Relaxed structures from a DFT study of interstitial W in BiSbTe3 (P2/m)

They can include metastable forms and reference structures, such as a clean host or a free molecule. Learned potentials proposed many of the starting structures, and made any amorphous part.

A periodic cell (Bi10Sb10Te30W, charge +4, atomic moments summing to 1.8 μB), relaxed in r2SCAN+rVV10 with forces of up to 0.26 eV/Å left:
51
Lattice="-7.5259 8.6777 0.0044 5.0161 4.3389 10.3884 2.5098 8.6777 -10.3928" pbc="T T T"
Bi -2.618 13.039 -8.369
Sb 1.338 10.811 -8.321
Te 0.097 8.671 -6.654
Te 3.734 10.801 -6.618
Te 0.04 12.912 -6.63
Te -3.856 15.177 -6.614
Te -1.244 6.467 -3.804
Te -1.282 10.742 -3.825
Te -1.075 15.17 -3.788
Te 2.398 8.636 -3.716
Te -5.08 13.031 -3.725
Te 2.309 13.234 -3.702
Bi -2.553 8.571 -2.089
Sb 1.119 10.68 -2.067
Bi -2.482 12.906 -2.056
Bi 5.02 13.121 -2.12
Sb 1.264 6.441 -2.012
Sb -6.221 10.873 -2.015
Bi -2.544 17.44 -2.035
Sb 1.222 15.22 -1.775
Te 0.021 8.728 -0.078
Te 3.752 10.816 -0.059
Te -0.055 4.34 0.022
Te -3.745 6.482 0.036
Te -3.762 10.865 -0.025
Te -3.777 15.169 -0.035
Te 3.746 15.188 0.021
Te -0.039 17.416 0.034
Te -0.026 12.965 0.072
Sb -1.22 6.55 1.835
Bi 2.513 4.251 1.964
Bi -5.079 8.581 2.032
Bi 2.522 8.783 1.97
Sb 6.213 10.83 2.035
Sb -1.118 10.972 1.985
Sb -1.302 15.194 1.983
Bi 2.508 13.084 2.096
Te 5.068 8.658 3.698
Te -2.427 13.008 3.662
Te 1.317 6.507 3.8
Te -2.465 8.682 3.769
Te 1.233 10.863 3.794
Te 1.178 15.188 3.767
W -1.251 6.462 4.822
Te 3.854 6.525 6.571
Te -3.744 10.918 6.618
Te -0.215 8.539 6.7
Te -0.141 13.05 6.683
Bi 2.517 8.608 8.286
Sb -1.394 10.937 8.423
Te 4.992 4.326 10.33

A periodic cell (Bi10Sb10Te30W, charge +4, atomic moments summing to 1.8 μB), relaxed in r2SCAN+rVV10 with forces of up to 0.16 eV/Å left:
51
Lattice="-7.5259 8.6777 0.0044 5.0161 4.3389 10.3884 2.5098 8.6777 -10.3928" pbc="T T T"
Sb 1.202 10.913 -8.375
Bi -2.613 13 -8.289
Te 0.083 8.708 -6.682
Te 0.077 12.994 -6.627
Te -3.767 15.228 -6.589
Te -1.209 6.42 -3.853
Te -1.152 10.825 -3.789
Te 2.374 8.624 -3.742
Te -5.062 12.98 -3.718
Te 2.512 13.012 -3.712
Te -1.182 15.23 -3.748
Sb 1.215 6.364 -2.107
Bi -2.422 8.603 -2.132
Bi -2.404 13.004 -2.066
Bi -2.616 17.32 -2.083
Sb 1.212 10.656 -1.954
Sb -6.151 10.783 -1.95
Sb 1.192 15.352 -1.914
Bi 5.063 13.043 -1.764
Te -0.06 4.307 -0.098
Te -3.735 10.761 -0.131
Te -3.722 15.235 -0.083
Te -3.769 6.482 -0.005
Te 0.014 8.708 0.006
Te 0.002 13.007 0.016
Te -0.013 17.298 0.009
Te -7.452 8.721 0.067
Te 3.754 10.806 0.061
Te 3.764 15.219 0.055
Bi 2.538 4.267 1.696
Sb -1.249 6.344 2.043
Bi -4.873 8.603 2.012
Bi 2.658 8.761 2.008
Sb -1.17 10.72 2
Bi 2.427 13.034 2.042
Sb -1.267 15.244 1.972
Sb 6.322 10.956 2.108
Te 1.291 2.226 3.693
Te 1.353 6.349 3.672
Te -2.332 8.545 3.699
Te 5.162 8.714 3.717
Te -2.621 12.998 3.655
Te 1.215 10.807 3.756
Te 1.159 15.164 3.792
W 2.327 4.305 5.316
Te -3.776 10.937 6.543
Te 3.722 6.411 6.628
Te -0.154 8.773 6.693
Te -0.053 13.001 6.661
Bi 2.43 8.646 8.284
Sb -1.201 10.967 8.424

A periodic cell (Bi10Sb10Te30W, charge +4, atomic moments summing to 1.6 μB), relaxed in r2SCAN+rVV10 with forces of up to 0.10 eV/Å left:
51
Lattice="-7.5259 8.6777 0.0044 5.0161 4.3389 10.3884 2.5098 8.6777 -10.3928" pbc="T T T"
Sb 1.318 10.807 -8.381
Bi -2.592 12.966 -8.387
Te 0.071 13.045 -6.769
Te 3.724 10.807 -6.679
Te -3.802 15.148 -6.653
Te 0.11 8.684 -6.61
Te 2.518 13.108 -4.001
Te -1.284 10.826 -3.854
Te -1.236 6.431 -3.785
Te 2.411 8.575 -3.812
Te -1.275 15.179 -3.757
Te -5.113 12.977 -3.706
Sb 1.03 10.499 -2.206
Bi -2.58 8.574 -2.081
Bi 5.321 12.979 -2.146
Bi -2.571 17.351 -2.065
Sb 1.193 6.379 -2.017
Sb -6.251 10.819 -2.03
Bi -2.525 13.002 -2.009
Sb 1.045 15.401 -1.977
W 2.349 12.875 -1.455
Te 0.058 8.759 -0.15
Te 3.638 15.008 -0.05
Te -0.021 4.304 -0.039
Te -3.756 6.464 -0.045
Te -3.754 10.796 -0.012
Te 3.702 10.933 -0.011
Te 0.023 12.973 0.023
Te -3.753 15.174 -0.003
Te -0.07 17.37 -0.004
Te 0.012 21.616 0.05
Bi 2.492 4.313 1.963
Sb -1.258 6.474 2.015
Bi -4.976 8.665 1.989
Bi 2.474 8.682 2.054
Sb -1.26 10.792 2.061
Sb 6.293 10.902 2.097
Sb -1.318 15.191 2.052
Bi 2.445 12.99 2.314
Te 1.221 6.482 3.725
Te -2.438 8.614 3.713
Te 5.056 8.592 3.738
Te -2.447 12.948 3.68
Te 1.172 10.738 3.872
Te 1.187 15.225 3.852
Te 3.845 6.506 6.523
Te -3.687 10.77 6.57
Te -0.106 12.992 6.643
Te -0.113 8.642 6.667
Bi 2.514 8.589 8.3
Sb -1.232 10.809 8.362

A periodic cell (Bi10Sb10Te30W, charge +2, atomic moments summing to 1.6 μB), relaxed in r2SCAN+rVV10:
51
Lattice="-7.5259 8.6777 0.0044 5.0161 4.3389 10.3884 2.5098 8.6777 -10.3928" pbc="T T T"
Bi -2.498 13.025 -8.42
Sb 1.298 10.842 -8.348
Te 0.132 8.677 -6.712
Te 0.099 13.005 -6.728
Te -3.76 15.224 -6.69
Te 3.743 10.799 -6.544
Te -5.05 13.031 -4.164
Te -1.147 10.768 -3.87
Te -1.149 15.219 -3.862
Te -1.242 6.504 -3.79
Te 2.439 8.665 -3.721
Te 2.43 13.029 -3.729
Bi -2.179 12.974 -2.17
Bi -2.527 8.685 -2.075
Sb -6.427 10.551 -2.141
Sb 1.303 10.809 -2.052
Bi 5.005 12.957 -2.066
Bi -2.497 17.272 -2.073
Sb 1.302 15.185 -2.015
Sb 1.073 6.675 -1.927
W -5.059 12.955 -1.664
Te -3.807 10.971 -0.051
Te -3.843 15.039 -0.076
Te 0.133 4.333 -0.044
Te -3.721 6.523 -0.007
Te 3.779 10.808 -0.046
Te 3.808 15.172 -0.012
Te -0.005 17.349 -0.02
Te -0.117 8.861 0.1
Te 0.043 13.014 0.079
Sb -1.244 6.572 2.011
Bi -5.006 8.725 2.016
Bi 2.438 8.66 1.991
Sb -1.213 10.897 1.978
Sb 6.305 10.862 1.969
Bi 2.553 13.009 1.963
Sb -1.229 15.153 2.055
Bi 2.523 4.367 2.298
Te 5.047 8.718 3.628
Te -2.411 8.651 3.695
Te 1.219 10.829 3.706
Te 1.239 15.151 3.713
Te 1.194 6.566 3.845
Te -2.396 13.094 3.829
Te 3.762 6.51 6.562
Te -3.715 10.801 6.623
Te -0.066 12.933 6.602
Te -0.064 8.664 6.703
Bi 2.564 8.677 8.362
Sb -1.284 10.755 8.4
Te -2.501 12.995 10.362

A periodic cell (Bi20Sb20Te60W), relaxed in r2SCAN+rVV10:
101
Lattice="10.0357 4.3389 -10.3972 -2.5098 13.0166 10.3928 12.5419 4.3389 10.384" pbc="T T T"
Te 7.626 4.324 -6.758
Te 11.245 6.469 -6.673
Te 6.358 6.486 -3.776
Te 13.873 6.465 -3.795
Te 9.995 4.318 -3.728
Te 10 8.651 -3.732
Bi 12.588 8.66 -2.075
Bi 5.068 4.341 -2.014
Sb 8.799 6.483 -2.044
Sb 16.301 6.485 -2.028
Sb 8.81 10.832 -2.044
Te 3.781 2.135 -0.06
Te 15.101 8.687 -0.067
Te 11.325 10.836 -0.067
Te 7.543 12.995 -0.052
Te 7.576 4.311 -0.045
Te 3.751 6.478 -0.023
Te 11.326 6.471 -0.044
Te 7.548 8.656 -0.039
Sb 6.317 10.839 1.91
Sb 13.865 10.852 1.921
Sb 6.315 15.174 1.913
Sb 13.821 15.152 1.933
Bi 2.533 4.299 2.023
Bi 10.076 4.302 2.034
Sb 6.313 6.504 1.954
Sb 13.832 6.534 1.961
Bi 2.506 8.663 2.049
Bi 10.046 8.654 1.965
Bi 17.575 8.686 1.977
Sb 21.358 10.808 1.951
Bi 10.04 13.005 1.957
Bi 17.611 13.061 2.035
Bi 10.041 17.337 1.961
Te 5.133 8.66 3.637
Te 12.646 8.688 3.622
Te 5.118 13.019 3.626
Te 12.629 13.008 3.619
Te 12.621 17.353 3.627
Te 5.104 4.323 3.658
Te 8.743 6.52 3.696
Te 16.272 6.518 3.719
Te 8.74 10.841 3.678
Te 16.269 10.855 3.698
Te 20.165 12.956 3.708
Te 8.735 15.171 3.689
Te 1.29 6.479 3.8
Te 16.212 15.135 3.786
Te 11.4 10.824 6.522
Te 11.388 15.207 6.509
Te 7.524 4.464 6.597
Te 3.877 6.475 6.596
Te 11.353 6.566 6.613
Te 3.926 10.81 6.601
Te 7.469 13.018 6.598
Te 18.87 15.112 6.627
Te 3.879 15.195 6.606
Te 0.035 8.618 6.676
Te 7.511 8.721 6.659
Te 15.017 8.699 6.676
Te 15.002 12.992 6.662
Te 14.994 17.316 6.663
Bi 10.087 13.02 8.131
Bi 10.007 4.399 8.328
Sb 6.318 6.501 8.302
Bi 10.086 8.701 8.326
Sb 13.802 10.803 8.332
Sb -1.222 10.889 8.287
Sb 6.283 10.873 8.332
Bi 2.51 12.995 8.264
Sb 13.8 15.208 8.311
Bi 10.085 17.34 8.316
Bi 17.592 17.347 8.337
Sb 13.796 6.515 8.355
Bi 2.602 8.649 8.359
Bi 17.563 12.967 8.359
Sb 6.246 15.155 8.354
Te 12.659 8.514 10.219
Te 4.883 13.016 10.232
Te 12.653 17.497 10.21
Te 1.268 10.834 10.312
Te 16.292 15.167 10.346
Te 16.325 19.529 10.337
Te 8.806 6.562 10.373
Te 5.086 8.703 10.374
Te 8.899 10.995 10.465
Te 12.431 13.015 10.45
Te 8.899 15.047 10.458
W 10.114 13.016 12.21
Sb 3.769 15.186 12.35
Sb 11.473 10.65 12.37
Bi 7.264 13.019 12.415
Sb 11.479 15.371 12.385
Bi 15.085 17.347 12.403
Te 10.104 17.418 14.101
Te 6.173 15.247 14.185
Te 13.849 15.169 14.198
Te 10.029 13.009 14.658
Te 12.469 17.238 16.937
Te 8.778 15.235 17.01
Te 10.068 17.332 20.705

A periodic cell (Bi10Sb10Te30W), relaxed in r2SCAN+rVV10 with forces of up to 0.13 eV/Å left:
51
Lattice="-7.5259 8.6777 0.0044 5.0161 4.3389 10.3884 2.5098 8.6777 -10.3928" pbc="T T T"
Te 2.524 8.691 -10.349
Sb 1.233 10.948 -8.333
Bi -2.425 13.112 -8.312
Te 3.7 10.842 -6.578
Te 0.164 13.116 -6.642
Te -3.804 15.18 -6.591
Te -0.134 8.698 -6.544
W -2.514 8.726 -4.817
Te -1.145 6.422 -3.976
Te -1.154 10.961 -3.974
Te -1.193 15.192 -3.775
Te 2.453 8.646 -3.678
Te -5.086 13.06 -3.663
Te 2.463 13.055 -3.682
Bi -2.539 8.558 -2.08
Bi -2.472 12.964 -2.077
Sb 1.262 15.133 -2.061
Sb 1.265 6.567 -2.002
Sb 1.192 10.798 -2.016
Bi 5.069 13.013 -1.988
Bi -2.431 17.358 -2.005
Sb -6.255 10.899 -1.932
Te 0.006 13.002 -0.072
Te 0.054 8.716 0.002
Te -3.691 10.84 0.041
Te 3.811 10.806 -0.043
Te 3.784 15.246 -0.035
Te -0.026 4.277 0.052
Te -3.789 6.441 0.098
Te -3.73 15.199 0.087
Te 0.009 17.414 0.119
Bi 2.564 13.043 1.842
Bi 2.488 4.295 2.038
Sb -1.176 6.583 2.041
Bi 2.556 8.646 2.015
Sb 6.266 10.724 1.998
Sb -1.208 10.906 2.008
Sb -1.257 15.093 2.036
Bi -5.061 8.696 2.066
Te 5.18 8.558 3.708
Te -2.384 8.691 3.696
Te -2.46 12.975 3.717
Te 1.257 6.519 3.786
Te 1.363 10.999 3.811
Te 1.367 15.002 3.848
Te -0.119 13.034 6.611
Te 3.862 6.52 6.667
Te -0.067 8.729 6.672
Te -3.693 10.855 6.661
Bi 2.51 8.688 8.325
Sb -1.233 10.796 8.427

A periodic cell (Bi10Sb10Te30W), relaxed in r2SCAN+rVV10 with forces of up to 0.17 eV/Å left:
51
Lattice="-7.5259 8.6777 0.0044 5.0161 4.3389 10.3884 2.5098 8.6777 -10.3928" pbc="T T T"
Te 2.485 8.721 -10.029
Sb 1.296 11.021 -8.363
Bi -2.492 13.029 -8.431
W 1.91 8.786 -7.008
Te 0.004 13.111 -6.643
Te -3.644 15.351 -6.589
Te -0.463 8.601 -6.195
Te 2.334 8.658 -4.157
Te -1.309 6.366 -3.753
Te -1.207 10.922 -3.806
Te 2.517 12.989 -3.799
Te -1.132 15.256 -3.774
Te -5.144 12.91 -3.713
Sb 1.3 10.814 -2.297
Bi -2.525 17.372 -2.173
Bi -2.439 8.657 -2.051
Sb 1.195 6.385 -2.04
Sb -6.257 10.833 -2.027
Bi 5.004 12.983 -2.015
Bi -2.45 13.072 -2.028
Sb 1.217 15.22 -1.935
Te 0.097 4.463 -0.159
Te -0.032 17.245 -0.162
Te 3.721 6.518 -0.079
Te 0.037 8.653 -0.051
Te -3.725 10.891 -0.098
Te 0.018 12.956 -0.139
Te -3.688 6.496 -0.003
Te 3.842 10.857 0.085
Te 3.802 15.16 0.164
Sb -1.179 10.847 1.909
Sb -1.283 15.178 1.949
Bi 2.522 4.339 1.967
Sb -1.18 6.545 1.986
Bi -4.793 8.738 1.98
Bi 2.538 8.679 2.031
Sb 6.352 10.787 2.006
Bi 2.441 13.002 1.997
Te -2.422 12.969 3.626
Te 1.233 6.471 3.747
Te 5.072 8.561 3.719
Te -2.256 8.701 3.67
Te 1.178 10.81 3.728
Te 1.135 15.213 3.676
Te 1.49 2.052 3.865
Te 3.756 6.464 6.627
Te -3.62 10.908 6.689
Te -0.063 13.01 6.688
Te -0.12 8.786 6.771
Bi 2.507 8.599 8.387
Sb -1.218 10.866 8.459

A periodic cell (Bi10Sb10Te30W, charge +6), relaxed in r2SCAN+rVV10:
51
Lattice="-7.5259 8.6777 0.0044 5.0161 4.3389 10.3884 2.5098 8.6777 -10.3928" pbc="T T T"
Sb 1.399 10.894 -8.374
Bi -2.505 13.017 -8.345
Te 0.136 13.078 -6.793
Te 0.086 8.77 -6.571
Te 3.746 10.848 -6.615
Te -3.774 15.217 -6.568
Te -1.231 6.531 -3.804
Te -1.064 11.06 -3.802
Te -5.185 13.015 -3.789
Te 2.489 13.112 -3.8
Te -1.099 15.046 -3.773
Te 2.441 8.686 -3.734
W 0.212 13.088 -2.563
Sb 1.172 6.45 -2.076
Bi -2.565 8.636 -1.993
Sb -6.339 10.787 -2.045
Bi 5.146 12.991 -2.038
Bi -2.489 17.396 -1.998
Sb 1.409 10.523 -1.787
Bi -2.899 12.998 -1.833
Sb 1.477 15.566 -1.679
Te -3.721 6.553 -0.095
Te 0.037 8.709 -0.061
Te 3.82 10.801 -0.079
Te 0.017 4.352 -0.015
Te 3.76 6.542 -0.009
Te -3.763 10.813 0.016
Te 3.796 15.201 0.015
Te 0.006 17.417 -0.026
Te -0.017 13.043 0.06
Sb -1.215 6.506 1.972
Bi 2.516 4.388 2.055
Bi -5.01 8.669 2.065
Bi 2.469 8.723 2.135
Sb -1.298 10.806 2.092
Bi 2.537 13.066 2.13
Sb -1.285 15.275 2.065
Sb 6.302 10.959 2.257
Te -2.429 8.638 3.736
Te -2.406 13.011 3.705
Te 1.207 6.516 3.768
Te 5.089 8.697 3.791
Te 1.205 10.85 3.815
Te 1.239 15.223 3.764
Te 3.827 6.482 6.573
Te -3.716 10.84 6.602
Te -0.068 13.047 6.645
Te -0.062 8.668 6.694
Bi 2.609 8.682 8.296
Sb -1.238 10.917 8.332
Te -2.475 12.986 10.363

A periodic cell (Bi10Sb10Te30W, charge +1, atomic moments summing to 0.8 μB), relaxed in r2SCAN+rVV10:
51
Lattice="-7.5259 8.6777 0.0044 5.0161 4.3389 10.3884 2.5098 8.6777 -10.3928" pbc="T T T"
Sb 1.247 10.802 -8.421
Bi -2.498 13.024 -8.376
Te 0.091 8.661 -6.734
Te 0.109 12.966 -6.719
Te -3.789 15.177 -6.658
Te 3.682 10.761 -6.563
Te -1.132 10.797 -3.866
Te -5.087 12.97 -3.895
Te -1.211 15.202 -3.861
Te -1.192 6.521 -3.73
Te 2.433 8.677 -3.708
Te 2.446 13.009 -3.689
Te -1.247 19.422 -3.708
Bi -2.507 12.963 -2.324
Sb -6.228 10.833 -2.16
Sb 1.226 6.438 -2.005
Bi -2.431 8.683 -2.015
Sb 1.259 10.758 -2.035
Bi 5.039 12.974 -2.004
Sb 1.238 15.167 -2.048
Bi -2.495 17.266 -2.005
Te -0.035 4.3 -0.128
Te 0.159 8.466 -0.139
Te 0.1 17.484 -0.117
Te -3.731 6.541 -0.021
Te -7.472 8.682 -0.043
Te 3.769 10.806 -0.016
Te 3.745 15.162 -0.036
Te -3.66 10.969 0.054
Te -0.146 12.988 0.065
Te -3.668 15.014 0.081
W -2.483 12.983 1.776
Sb -1.065 10.631 1.91
Sb -1.276 6.489 2.003
Bi -5.006 8.719 2.032
Sb 6.322 10.886 1.957
Bi 2.461 12.995 2.015
Sb -1.095 15.373 1.998
Bi 2.206 4.327 2.137
Bi 2.568 8.635 2.064
Te -2.429 8.616 3.686
Te 5.13 8.699 3.74
Te 1.18 6.55 3.84
Te 1.272 10.817 3.771
Te 1.286 15.164 3.773
Te -2.447 12.912 4.233
Te 3.807 6.516 6.619
Te -0.136 8.628 6.693
Te 0.073 13.044 6.654
Bi 2.509 8.661 8.39
Sb -1.256 10.792 8.407

A periodic cell (Bi10Sb10Te30W, charge +1, atomic moments summing to 0.9 μB), relaxed in r2SCAN+rVV10:
51
Lattice="-7.5259 8.6777 0.0044 5.0161 4.3389 10.3884 2.5098 8.6777 -10.3928" pbc="T T T"
Sb 1.227 10.913 -8.368
Bi -2.597 12.995 -8.311
Te 0.071 8.707 -6.667
Te 0.01 12.996 -6.642
Te -3.82 15.23 -6.559
Te -1.238 6.511 -3.752
Te 2.388 8.722 -3.695
Te -1.226 10.856 -3.708
Te 2.407 13.038 -3.693
Te -1.203 15.213 -3.688
Te -5.112 13.063 -3.644
Sb 1.213 6.463 -2.04
Bi -2.499 8.678 -1.995
Sb -6.355 10.808 -1.959
Bi 4.946 12.947 -2.025
Bi -2.496 13.02 -1.957
Bi -2.576 17.374 -2.028
Sb 1.211 10.762 -1.919
Sb 1.204 15.275 -1.916
Te 0.016 0.045 0.042
Te -0.051 4.332 -0.044
Te 3.744 6.577 -0.006
Te -3.793 10.817 -0.027
Te -3.801 6.533 0.112
Te -0.056 8.764 0.11
Te 3.688 10.796 0.117
Te -0.03 13.046 0.064
Te 3.776 15.205 0.078
Te -0.059 17.3 0.074
Bi 2.492 4.375 1.86
Bi -5.019 8.657 2.041
Sb -1.341 6.411 2.062
Bi 2.543 8.767 2.092
Sb -1.297 10.726 2.06
Sb 6.294 10.941 2.093
Bi 2.411 13.044 2.076
Sb -1.317 15.305 2.09
Te -2.398 8.555 3.745
Te 1.314 2.312 3.828
Te 1.297 6.352 3.848
Te 5.114 8.793 3.774
Te 1.157 10.849 3.814
Te 1.139 15.189 3.841
Te -2.698 13.058 3.868
W 2.481 4.399 5.582
Te -3.73 10.728 6.415
Te 3.808 6.666 6.457
Te -0.124 8.754 6.741
Te -0.125 13.004 6.723
Bi 2.482 8.655 8.349
Sb -1.335 10.91 8.376

A periodic cell (Bi10Sb10Te30W, charge +1, atomic moments summing to 0.8 μB), relaxed in r2SCAN+rVV10 with forces of up to 0.11 eV/Å left:
51
Lattice="-7.5259 8.6777 0.0044 5.0161 4.3389 10.3884 2.5098 8.6777 -10.3928" pbc="T T T"
Sb 1.281 10.866 -8.452
Bi -2.551 13.021 -8.315
Te 0.074 8.662 -6.73
Te 3.716 10.865 -6.675
Te 0.123 13.056 -6.742
Te -3.768 15.245 -6.631
Te -1.306 10.901 -4.233
Te -1.216 6.464 -3.832
Te 2.455 8.647 -3.781
Te 2.476 13.104 -3.761
Te -1.175 15.226 -3.812
Te -5.148 13.034 -3.727
Sb 1.173 6.543 -2.05
Sb 1.555 10.857 -2.12
Bi -2.45 17.357 -2.067
Bi -2.624 8.438 -2.02
Sb -6.231 10.856 -2.004
Bi 5.062 13.05 -2.016
Bi -2.646 13.287 -1.992
Sb 1.225 15.131 -1.986
W -1.139 10.884 -1.766
Te -0.063 8.831 -0.077
Te -3.559 10.862 -0.063
Te -0.002 4.369 -0.003
Te -7.499 8.691 0.026
Te -0.081 12.915 -0.046
Te 3.71 15.165 0.019
Te -0.037 17.311 0.013
Te -3.857 6.369 0.103
Te 3.615 6.697 0.096
Te 3.827 10.87 0.073
Sb 6.288 10.879 1.934
Bi 2.501 4.393 2.002
Sb -1.257 6.543 1.986
Bi -4.996 8.699 2.019
Bi 2.467 8.753 2.046
Sb -1.328 15.207 1.975
Bi 2.439 13.018 2.095
Sb -1.231 10.895 2.328
Te 5.089 8.657 3.646
Te 1.212 6.504 3.749
Te -2.427 8.639 3.778
Te -2.511 13.051 3.793
Te 1.054 15.147 3.766
Te 1.22 10.894 3.947
Te 3.826 6.508 6.648
Te -3.733 10.876 6.629
Te -0.09 8.698 6.721
Te -0.131 13.04 6.685
Bi 2.503 8.637 8.369
Sb -1.281 10.811 8.389

A periodic cell (Bi20Sb20Te60W, charge +3, atomic moments summing to 2.5 μB), relaxed in r2SCAN+rVV10:
101
Lattice="10.0357 4.3389 -10.3972 -2.5098 13.0166 10.3928 12.5419 4.3389 10.384" pbc="T T T"
Te 7.595 4.331 -6.693
Te 11.237 6.529 -6.658
Te 6.338 6.526 -3.803
Te 13.836 6.466 -3.752
Te 9.969 4.338 -3.737
Te 9.99 8.695 -3.713
Bi 5.035 4.351 -2.091
Sb 8.768 6.519 -2.062
Sb 8.797 10.881 -2.061
Bi 12.531 8.577 -1.992
Sb 16.196 6.401 -1.931
Te 7.551 4.303 -0.078
Te 3.756 6.511 -0.065
Te 7.547 8.706 -0.084
Te 3.776 2.203 -0.012
Te 11.269 6.502 -0.022
Te 15.026 8.656 0.048
Te 18.812 10.849 0.03
Te 11.3 10.856 -0.002
Te 7.529 13.014 0.011
Te 15.028 13.049 0.045
Sb 6.301 6.539 1.692
Sb 6.377 10.957 1.907
Bi 10.004 4.235 1.994
Bi 2.464 4.405 2.01
Sb 13.776 6.481 2.029
Bi 2.438 8.638 2.009
Bi 10.035 8.782 1.969
Sb 13.802 10.841 2.032
Sb 21.33 10.85 2.026
Bi 10.051 13.065 2.022
Sb 6.279 15.214 1.98
Sb 13.805 15.178 2.043
Bi 10.042 17.397 2.035
Bi 17.538 8.652 2.061
Bi 17.541 13.007 2.064
Te 5.137 4.434 3.641
Te 5.151 8.536 3.618
Te 8.627 6.514 3.681
Te 16.227 6.469 3.749
Te 12.578 8.664 3.682
Te 8.739 10.896 3.727
Te 5.108 13.012 3.656
Te 12.603 13.019 3.708
Te 20.128 13.008 3.701
Te 8.721 15.213 3.728
Te 12.607 17.384 3.675
Te 1.155 6.499 3.754
Te 16.234 10.829 3.773
Te 16.234 15.175 3.777
W 6.269 6.511 5.214
Te 11.383 6.52 6.62
Te 11.334 10.832 6.631
Te 3.821 10.889 6.633
Te 3.835 15.199 6.589
Te 11.344 15.163 6.639
Te 18.888 15.231 6.608
Te 7.402 4.457 6.747
Te 3.883 6.506 6.681
Te 7.414 8.606 6.723
Te -0.035 8.722 6.685
Te 14.988 8.69 6.656
Te 7.462 12.989 6.691
Te 14.976 13.026 6.665
Te 14.959 17.362 6.712
Sb 13.784 10.849 8.328
Sb -1.261 10.897 8.34
Bi 10.026 12.982 8.336
Bi 17.577 13.046 8.293
Bi 2.503 13.075 8.346
Sb 6.264 15.193 8.322
Bi 10.012 17.312 8.344
Bi 10.107 4.38 8.371
Sb 13.813 6.535 8.378
Bi 10.081 8.617 8.367
Bi 2.535 8.784 8.385
Sb 6.186 10.885 8.429
Sb 13.786 15.161 8.388
Bi 17.539 17.366 8.364
Sb 6.239 6.473 8.651
Te 12.533 4.349 10.355
Te 12.542 8.68 10.378
Te 8.764 10.817 10.383
Te 1.264 10.869 10.35
Te 5.015 13.019 10.383
Te 12.551 13.011 10.403
Te 8.767 15.169 10.418
Te 16.315 15.169 10.376
Te 12.534 17.36 10.358
Te 16.291 19.542 10.375
Sb 3.845 15.153 12.339
Sb 11.27 10.824 12.377
Bi 7.527 12.96 12.418
Sb 11.291 15.138 12.425
Bi 15.066 17.349 12.387
Te 10.096 12.993 14.089
Te 6.21 15.143 14.136
Te 13.753 15.164 14.127
Te 10.065 17.317 14.08
Te 8.821 15.21 17.023
Te 12.475 17.381 17.059

A periodic cell (Bi10Sb10Te30W, charge +3, atomic moments summing to 2.5 μB), relaxed in r2SCAN+rVV10 with forces of up to 0.13 eV/Å left:
51
Lattice="-7.5259 8.6777 0.0044 5.0161 4.3389 10.3884 2.5098 8.6777 -10.3928" pbc="T T T"
Sb 1.242 10.721 -8.402
Bi -2.411 12.997 -8.36
Te 0.073 8.671 -6.673
Te 0.157 12.91 -6.709
Te -3.74 15.229 -6.658
Te 3.776 10.804 -6.614
W -2.505 17.353 -5.251
Te -1.167 6.513 -3.797
Te -1.193 10.887 -3.765
Te -1.279 15.267 -3.761
Te 2.595 8.677 -3.695
Te -5.146 12.971 -3.726
Te 2.354 13.128 -3.696
Te -1.28 19.45 -3.735
Bi -2.42 8.668 -2.061
Sb -6.311 10.739 -2.085
Bi 4.93 13.026 -2.053
Sb 1.248 6.395 -1.981
Sb 1.191 10.985 -1.98
Bi -2.615 12.974 -2.044
Sb 1.279 15.314 -2.004
Bi -2.514 17.363 -1.782
Te -3.756 6.486 -0.075
Te -3.739 10.886 -0.06
Te 7.476 12.985 -0.077
Te 0.015 4.393 -0.002
Te 3.743 6.463 0.05
Te 0.002 8.675 -0.009
Te -0.006 12.961 -0.017
Te 3.767 15.181 -0.013
Te 3.759 10.882 0.073
Te 0.059 17.383 0.065
Bi -5 8.672 1.803
Sb 6.204 10.906 1.946
Sb -1.237 10.96 1.949
Bi 2.62 4.372 2.035
Sb -1.182 6.369 1.958
Bi 2.425 8.687 2.045
Bi 2.432 13.033 2.087
Sb -1.213 15.287 2.085
Te 1.199 6.468 3.75
Te -2.559 8.673 3.68
Te 5.093 8.697 3.688
Te -2.376 13.049 3.719
Te 1.168 10.846 3.78
Te 1.233 15.233 3.799
Te 3.785 6.459 6.578
Te -0.063 8.688 6.66
Te -0.076 12.991 6.688
Bi 2.591 8.661 8.294
Sb -1.183 10.784 8.433
